Simulation summary

Compound	Space group	Theory	Surface energy [J/m2]
NTa3Zn3(1 0 0) surface	No. 227	DFT (r2SCAN)	2.54